Simulation summary

According to rev-vdW-DF2, the reaction Co(Me-amd)* → Co(CH3NC(CH2)NCH3)* + H* on Si-terminated CoSi2(111) (Me-amd: N,N'-dimethylacetamidinate) has a carbon-hydrogen distance in the activated complex (bond being broken) of 1.48 angstrom, a magnitude of the TS imaginary frequency with the slab atoms held fixed of 1138 1/cm, a net QTAIM charge on the adsorbate in the transition state of -1.32 e and a zero-point energy correction to the forward activation energy of -0.20 eV.
According to rev-vdW-DF2, the reaction cyclo[C(CCH)CHCH(O)CHCH]* + O* → cyclo[C(CC)CHCH(O)CHCH]* + OH* on Ru(10-11) has a carbon-hydrogen distance in the activated complex (bond being broken) of 1.43 angstrom, a length of the forming H-O bond in the transition state of 1.26 angstrom, a magnitude of the TS imaginary frequency with the slab atoms held fixed of 1663 1/cm, a net QTAIM charge on the adsorbate in the transition state of -2.08 e and a zero-point energy correction to the forward activation energy of -0.15 eV.
According to rev-vdW-DF2, the reaction cyclo[C(CH2CH3)CH2CH2CH2CH2CH]* → cyclo[C(CH2CH3)CH2CH2CH2CHCH]* + H* on Mo(321) has a carbon-hydrogen distance in the activated complex (bond being broken) of 1.53 angstrom, a magnitude of the TS imaginary frequency with the slab atoms held fixed of 953 1/cm, a net QTAIM charge on the adsorbate in the transition state of -0.79 e and a zero-point energy correction to the forward activation energy of -0.15 eV.
According to rev-vdW-DF2, the reaction CH3* → CH2* + H* on Si-terminated ZrSi2(021) (axes c < a < b) has a carbon-hydrogen distance in the activated complex (bond being broken) of 1.79 angstrom, a magnitude of the TS imaginary frequency with the slab atoms held fixed of 892 1/cm, a net QTAIM charge on the adsorbate in the transition state of -1.19 e and a zero-point energy correction to the forward activation energy of -0.16 eV.
According to rev-vdW-DF2, cyclo[CCCH2CH2CCHCH2CH2]* + O* → cyclo[CCCH2CH2CHCCH2CH]* + OH* on Ir(211) (remark: the barrier may be too low, as DFT didn't follow the whole path) has a carbon-hydrogen distance in the activated complex (bond being broken) of 1.63 angstrom, a length of the forming H-O bond in the transition state of 1.08 angstrom, a magnitude of the TS imaginary frequency with the slab atoms held fixed of 441 1/cm, a net QTAIM charge on the adsorbate in the transition state of -0.99 e and a zero-point energy correction to the forward activation energy of -0.16 eV.
At the rev-vdW-DF2 level, the decomposition of surface-bound CH3CH(CH3)NCH to surface-bound CH3CH(CH3)NC and hydrogen adatom on Ni(111) shows a carbon-hydrogen distance in the activated complex (bond being broken) of 1.55 angstrom, a magnitude of the TS imaginary frequency with the slab atoms held fixed of 724 1/cm, a net QTAIM charge on the adsorbate in the transition state of -0.42 e and a zero-point energy correction to the forward activation energy of -0.16 eV.
At the rev-vdW-DF2 level, the decomposition of surface-bound CH2NCHC(CH2)O to surface-bound CH2C(O)CHNCH and hydrogen adatom on Cu(111) shows a carbon-hydrogen distance in the activated complex (bond being broken) of 1.62 angstrom, a magnitude of the TS imaginary frequency with the slab atoms held fixed of 699 1/cm, a net QTAIM charge on the adsorbate in the transition state of -0.86 e and a zero-point energy correction to the forward activation energy of -0.19 eV.
According to rev-vdW-DF2, H abstraction from adsorbed cyclo[CH2CH2CH2CH2CH2] giving adsorbed cyclo[CH2CH2CH2CH2CH] and adsorbed H on Ru/Si-terminated CsCl-type RuSi(110) has a carbon-hydrogen distance in the activated complex (bond being broken) of 1.77 angstrom, a magnitude of the TS imaginary frequency with the slab atoms held fixed of 492 1/cm, a net QTAIM charge on the adsorbate in the transition state of -0.16 e and a zero-point energy correction to the forward activation energy of -0.11 eV.
At the rev-vdW-DF2 level, H loss from CH3CCHCCH3* to give CH3CCHCCH2* and H* on the Al-terminated (001) facet of θ-CuAl2 already covered by 10.9 O adatoms per nm² (1.46 nm² cell) (remark: the layer has a lower arrangement that the search missed; the barrier may be too high, as the path starts above the reactants' lowest state; the surface itself rearranges; the layer rearranges into a higher form than its reference, and a lower one may exist; may include a further rebuilding of the surface) shows a carbon-hydrogen distance in the activated complex (bond being broken) of 1.55 angstrom, a magnitude of the TS imaginary frequency with the slab atoms held fixed of 910 1/cm, a net QTAIM charge on the adsorbate in the transition state of -2.90 e and a zero-point energy correction to the forward activation energy of -0.17 eV.
According to rev-vdW-DF2, the reaction iPr-dad* → CH3CH(CH3)NCHCHNC(CH3)CH3* + H* on Al/Ni-terminated NiAl(110) (iPr-dad: 1,4-diisopropyl-1,4-diazabutadiene) has a carbon-hydrogen distance in the activated complex (bond being broken) of 1.78 angstrom, a magnitude of the TS imaginary frequency with the slab atoms held fixed of 428 1/cm, a net QTAIM charge on the adsorbate in the transition state of -1.35 e and a zero-point energy correction to the forward activation energy of -0.19 eV.
At the rev-vdW-DF2 level, CH3CH2CH2CH2* → CH3CH2CH2CH* + H* on Al/Rh-terminated RhAl(110) shows a carbon-hydrogen distance in the activated complex (bond being broken) of 1.69 angstrom, a magnitude of the TS imaginary frequency with the slab atoms held fixed of 708 1/cm, a net QTAIM charge on the adsorbate in the transition state of -0.41 e and a zero-point energy correction to the forward activation energy of -0.12 eV.
According to rev-vdW-DF2, splitting of chemisorbed CH3CH2CH2CH into adsorbed CH3CH2CH2C and a hydrogen adatom on Al-terminated RuAl(100) has a carbon-hydrogen distance in the activated complex (bond being broken) of 1.95 angstrom, a magnitude of the TS imaginary frequency with the slab atoms held fixed of 579 1/cm, a net QTAIM charge on the adsorbate in the transition state of -1.77 e and a zero-point energy correction to the forward activation energy of -0.15 eV.
At the rev-vdW-DF2 level, the reaction CH3CH2CH2CH* → CH3CH2CH2C* + H* on Ni/Si-terminated NiSi(111) shows a carbon-hydrogen distance in the activated complex (bond being broken) of 1.75 angstrom, a magnitude of the TS imaginary frequency with the slab atoms held fixed of 1047 1/cm, a net QTAIM charge on the adsorbate in the transition state of -1.71 e and a zero-point energy correction to the forward activation energy of -0.17 eV.
According to rev-vdW-DF2, the reaction CH3CH2CH2* → CH3CH2CH* + H* on Rh(111) has a carbon-hydrogen distance in the activated complex (bond being broken) of 1.58 angstrom, a magnitude of the TS imaginary frequency with the slab atoms held fixed of 751 1/cm, a net QTAIM charge on the adsorbate in the transition state of -0.10 e and a zero-point energy correction to the forward activation energy of -0.09 eV.
At the rev-vdW-DF2 level, CH3N(C)CH2CH2NC* → CH3N(C)CH2CHNC* + H* on Al/Co-terminated CoAl(110) shows a carbon-hydrogen distance in the activated complex (bond being broken) of 1.72 angstrom, a magnitude of the TS imaginary frequency with the slab atoms held fixed of 918 1/cm, a net QTAIM charge on the adsorbate in the transition state of -1.38 e and a zero-point energy correction to the forward activation energy of -0.25 eV.
According to rev-vdW-DF2, the reaction CH2CHCH* + O* → CHCHCH* + OH* on Co(0001) has a carbon-hydrogen distance in the activated complex (bond being broken) of 1.48 angstrom, a length of the forming H-O bond in the transition state of 1.27 angstrom, a magnitude of the TS imaginary frequency with the slab atoms held fixed of 1541 1/cm, a net QTAIM charge on the adsorbate in the transition state of -1.48 e and a zero-point energy correction to the forward activation energy of -0.12 eV.